Calculated properties

1. ordered Cs₂Sb₁.₅As₀.₅P (Cm): r2SCAN (remark: doubtful: it includes the strain energy of another functional's geometry) enthalpy of mixing ΔH_mix from the Cm end members Cs₄Sb₃P₃ and Cs₄Sb₃As₃ 17.74 meV/atom